Simulation summary

At the DFT-r2SCAN level, Rb2NbBr2I4 (C2/m) (+1% uniaxial strain along [100]) shows a N(E) within ~0.2 eV of E_F of 1.019 states/eV per atom.